Simulation summary

crystal & case & theory & remark & result \\
\hline
TiN (100), bare & reaction Ru(acac)2(CO)2 → C12H13O6Ru* + H* (by C-H scission, with the H going to the surface's N; Ru(acac)2(CO)2 = bis(acetylacetonato)dicarbonylruthenium) at a full inhibitor layer of bis(dimethylamino)dimethylsilane (bound by SiMe2(NMe2)2 → SiC4H12N* + C2H6N*; 1.1 per nm²), cell footprint 1.78 nm² & r2SCAN+rVV10 & not checked against measurements & transition-state energy relative to the separated reactants 0.34 eV; activation barrier from the adsorbed state 1.39 eV; ΔE_TS = E_TS(with inhibitor) − E_TS(without inhibitor), best site on each surface 2.59 eV; ΔE, separated reactants → adsorbed products 0.15 eV \\
amorphous TiO2 with 4.1 OH/nm² & reaction O-H* + Ru(dmpd)2 → O-Ru(dmpd)* + Hdmpd (Ru(dmpd)2 = bis(2,4-dimethylpentadienyl)ruthenium), lateral cell area 1.46 nm², under 10 Pa of gas & transition-state theory on optB88-vdW//r2SCAN+rVV10 & r2SCAN+rVV10 missed its lab check on sticking probabilities; one patch of a glass that a learned potential made & log10 of the reaction probability at 250 °C -0.1 \\
clean Ru(0001) & reaction [C5H14NSi]* + CoCp2 → C5H5* + [C5H14NSi]Co(C5H5)* (CoCp2 = bis(cyclopentadienyl)cobalt) at a full inhibitor layer of (dimethylamino)trimethylsilane (bound by SiMe3(NMe2) → SiC5H14N* + ½ H2; 1.9 per nm²), cell footprint 1.57 nm² & r2SCAN+rVV10 & not checked against measurements; from a constrained structure, not a true saddle; its electronic state is in doubt & transition-state energy relative to the separated reactants 3.11 eV; activation barrier from the adsorbed state 3.74 eV \\
aminated monoclinic HfO2(001), with 3.8 bridging NH2 and 3.8 bridging OH per nm² & reaction Hf(NMe2)4 → HfC8H24N4(H)* (in which the surface's O-H bond parts, with what it took from the surface in brackets; Hf(NMe2)4 = tetrakis(dimethylamido)hafnium), 1.06 nm² cell & optB88-vdW//r2SCAN+rVV10 & not checked against measurements; the slab has a lower form & ΔE, separated reactants → adsorbed products, annealed surface -2.02 eV \\
Si(100)-(2×1), with one NH2 and one H on each dimer, and every NH2 on the same side of the row & reaction N-H* + MoO2Cl2 → N-MoOCl2(OH)* at a full inhibitor layer of butanethiol (bound by BuSH + NH2* → C4H9S* + NH3; 3.4 per nm²), less one molecule per cell,, 1.18 nm² cell & rev-vdW-DF2//r2SCAN+rVV10 & not checked against measurements & transition-state energy relative to the separated reactants 0.61 eV; activation barrier from the adsorbed state 1.66 eV; ΔE_TS = E_TS(with inhibitor) − E_TS(without inhibitor), best site on each surface 1.20 eV; ΔE, separated reactants → adsorbed products -0.47 eV \\
amorphous Ta2O5 with 4.7 OH/nm² & MoO2Cl2 adsorbed on a full inhibitor layer of acetylacetone (enol) (bound by Hacac + OH* → C5H7O2* + H2O; 3.1 per nm²), cell footprint 1.27 nm² & HSE06-D3(BJ)//r2SCAN+rVV10 & not checked against measurements; one patch of a glass that a learned potential made; the adsorbed precursor has a lower state, perhaps behind a barrier; the slab has a lower form & energy change on adsorption of the intact molecule (negative if bound) -1.13 eV \\
Si0.5Ge0.5(100), with OH on each dimer's Si and H on its Ge, on alternate sides of the row & reaction Ge-H* + MoO2Cl2 → Ge-(MoO2Cl2·H)*, 1.22 nm² cell & r2SCAN+rVV10 & not checked against measurements; one random arrangement of the alloy & ΔE, separated reactants → adsorbed products -0.67 eV \\
Cl/NH-terminated β-Si3N4(0001) (6.0 Cl nm⁻², 6.0 NH nm⁻²) & HfCl4 adsorbed, cell footprint 1.50 nm² & optB88-vdW//r2SCAN+rVV10 & not checked against measurements & energy change on adsorption of the intact molecule (negative if bound) -0.44 eV \\
clean Pt(111) & reaction C6H9* + H2O → hexyne + OH* at a full inhibitor layer of 3-hexyne (bound by hexyne → C6H9* + ½ H2; 3.0 per nm²), lateral cell area 1.67 nm², under 10 Pa of gas & transition-state theory on r2SCAN+rVV10 & this method missed its lab check on layers' densities and losses; the loss may only thin the layer & log10 of the net rate per site in s⁻¹ at 150 °C, for this reaction in the absence of competing ones -21.6; log10 of the net rate per site in s⁻¹ at 250 °C, for this reaction in the absence of competing ones -15.6; log10 of the net rate per site in s⁻¹ at 350 °C, for this reaction in the absence of competing ones -11.6; log10 of the net rate per site in s⁻¹ at 450 °C, for this reaction in the absence of competing ones -9.0 \\
clean Cu(111) & reaction Ru(EtCp)2 → Ru(EtCp)* + EtCp* (Ru(EtCp)2 = bis(ethylcyclopentadienyl)ruthenium) at a full inhibitor layer of 1,2,4-triazole (bound by triazole → C2H2N3* + ½ H2; 5.4 per nm²), lateral cell area 1.48 nm², under 10 Pa of gas & transition-state theory on r2SCAN+rVV10 & not checked against measurements; a lower path may exist; from a constrained structure, not a true saddle; the final products' energy is unknown; the inhibitors move aside, over an unknown barrier; with estimated vibrations & log10 of the net rate per site in s⁻¹ at 150 °C, for this reaction in the absence of competing ones -58.4; log10 of the net rate per site in s⁻¹ at 250 °C, for this reaction in the absence of competing ones -47.3; log10 of the net rate per site in s⁻¹ at 350 °C, for this reaction in the absence of competing ones -39.8 \\
clean Mo(110) & reaction MoCl5 → MoCl4* + Cl* at a full inhibitor layer of (dimethylamino)dimethyl(octyl)silane (bound by SiMe2(nOct)(NMe2) → SiC12H28N* + ½ H2; 2.6 per nm²), lateral cell area 1.54 nm², under 10 Pa of gas & transition-state theory on r2SCAN+rVV10 & not checked against measurements; a product has no bond to the surface, and might desorb; each molecule is taken to wait as the bound ion; from a constrained structure, not a true saddle; with estimated vibrations & log10 of the reverse rate constant in s⁻¹ at 400 °C -0.5 \\
amorphous SiO2 with 4.1 OH/nm² & reaction [C6H5O]* + Ru(tmm)(CO)3 → [C6H5O]Ru(tmm)(CO)2* + CO (Ru(tmm)(CO)3 = tricarbonyl(trimethylenemethane)ruthenium) at a full inhibitor layer of phenol (bound by phenol + OH* → C6H5O* + H2O; 4.1 per nm²), lateral cell area 1.45 nm², under 10 Pa of gas & transition-state theory on HSE06-D3(BJ)//r2SCAN+rVV10 & not checked against measurements; from a constrained structure, not a true saddle; one patch of a glass that a learned potential made; the slab has a lower form; with estimated vibrations & Arrhenius activation energy at 250 °C, relative to the adsorbed state 4.75 eV; base-10 logarithm of the unimolecular rate constant from the adsorbed state in s⁻¹ at 250 °C -33.9; log10 of the reaction probability at 250 °C -47.3 \\
clean W(110) & tris(cyclopentadienyl)lanthanum adsorbed on a full inhibitor layer of aniline (bound by aniline → C6H6N* + ½ H2; 2.7 per nm²), less one molecule per cell,, cell footprint 1.48 nm² & r2SCAN+rVV10 & - & shortest carbon–tungsten distance, from the molecule to the surface 2.15 Å; height of the precursor's La relative to the undisturbed layer's topmost non-H atom 2.1 Å; adsorbate net charge from Bader analysis -1.20 e \\
amorphous WO3 surface bearing 4.1 OH groups per square nanometer, a model of the native oxide on W metal & reaction O-H* + Ru(tmm)(CO)3 → O-Ru(CO)3(tmm·H)* (Ru(tmm)(CO)3 = tricarbonyl(trimethylenemethane)ruthenium) at a full inhibitor layer of 3-hexyne (bound by hexyne + H* → C6H11*; 2.7 per nm²), less one molecule per cell,, lateral cell area 1.46 nm², under 10 Pa of gas & transition-state theory on optB88-vdW//r2SCAN+rVV10 & not checked against measurements; one patch of a glass that a learned potential made; the product can fall back, so it assumes a further step that takes 1 s; with estimated vibrations & log10 of the net rate per site in s⁻¹ at 150 °C, for this reaction in the absence of competing ones -11.3; log10 of the net rate per site in s⁻¹ at 250 °C, for this reaction in the absence of competing ones -11.8; log10 of the net rate per site in s⁻¹ at 350 °C, for this reaction in the absence of competing ones -12.2 \\
disordered RuO2 layer on Ru(0001), with 3.8 OH per nm² (a model of ruthenium's native oxide) & reaction O-H* + Hf(NMe2)4 → O-Hf(NMe2)3* + HNMe2 (Hf(NMe2)4 = tetrakis(dimethylamido)hafnium) at a full inhibitor layer of acetylacetone (enol) (bound by Hacac + OH* → C5H7O2* + H2O; 2.5 per nm²), less one molecule per cell,, 1.57 nm² cell & rev-vdW-DF2//r2SCAN+rVV10 & not checked against measurements; an unconfirmed saddle; its electronic state is in doubt; one patch of a glass that a learned potential made; other bonds change too & transition-state energy relative to the separated reactants -1.14 eV; ΔE_TS = E_TS(with inhibitor) − E_TS(without inhibitor), best site on each surface 1.65 eV \\
clean Rh(111) & reaction Ru(EtCp)2 → Ru(EtCp)* + EtCp* (Ru(EtCp)2 = bis(ethylcyclopentadienyl)ruthenium), cell footprint 0.99 nm² & r2SCAN+rVV10 & this method missed its lab check on barriers; a higher saddle may lie on the way; crowded by its periodic images; r2SCAN+rVV10's magnetism here may be an artefact & transition-state energy relative to the separated reactants -2.50 eV \\